Simulation summary

According to r²SCAN, AsCsIr2Sn (space group No. 107) has a computed band gap of 0.00 eV. According to r²SCAN, H2RuTi2 (space group No. 139) has a computed band gap of 0.00 eV. According to r²SCAN, B3Ba4LiN6 (space group No. 229) has a computed band gap of 2.62 eV. At the r2SCAN+U level, O4SiV2 (space group No. 51) shows a computed band gap of 0.29 eV.